## monoclinic MgBe₃H₄F₄ (C2)
r2SCAN+D3(BJ)-ATM results
remark: doubtful: it includes the strain energy of another functional's geometry
energy of mixing from BeHF and MgHF in the I212121 structure: -2.315 meV/atom